According to LAK on r2SCAN+rVV10 geometries, 2H-WSe2 (P63/mmc) with Cl on 2.08% of the Se sites (6.7×10²⁰ cm⁻³) (bulk layered crystal, periodic array of neutral dopants, at the undoped r2SCAN+rVV10 lattice, no spin-orbit coupling) (remark: not checked against measurements) has an E_c(0.25 of K→H) − E_CBM in the undoped host of 0.262 eV, a change in the conduction valley energy at 0.25 of the K→H path relative to the band edge due to doping of 0.053 eV, an energy depth of the K valence valley under the valence band edge, undoped host of 0.222 eV and a change on doping in the depth of the valence valley at K below the valence band edge of -0.001 eV.
At the TASK on r2SCAN+rVV10 geometries level, 2H-WSe2 (P63/mmc) substitutionally doped with ruthenium to 6.7×10²⁰ cm⁻³ (4.17% of the tungsten sites) (bulk, neutral dopants in a periodic supercell, pristine r2SCAN+rVV10 lattice constants, C2v site symmetry, SOC neglected) (remark: not checked against measurements; another form is close in energy, and other methods may prefer it) shows an E_c(0.25 of K→H) − E_CBM in the undoped host of 0.097 eV, a change in the conduction valley energy at 0.25 of the K→H path relative to the band edge due to doping of -0.039 eV, an energy depth of the K valence valley under the valence band edge, undoped host of 0.222 eV and a change on doping in the depth of the valence valley at K below the valence band edge of -0.028 eV.
At the LAK on r2SCAN+rVV10 geometries level, 2H-WSe2 (P63/mmc) substitutionally doped with osmium to 6.7×10²⁰ cm⁻³ (4.17% of the tungsten sites) (bulk, neutral dopants in a periodic supercell, pristine r2SCAN+rVV10 lattice constants, C2v site symmetry, SOC neglected) (remark: not checked against measurements) shows an E_c(0.25 of K→H) − E_CBM in the undoped host of 0.262 eV, a change in the conduction valley energy at 0.25 of the K→H path relative to the band edge due to doping of 0.032 eV, an energy depth of the K valence valley under the valence band edge, undoped host of 0.222 eV and a change on doping in the depth of the valence valley at K below the valence band edge of -0.036 eV.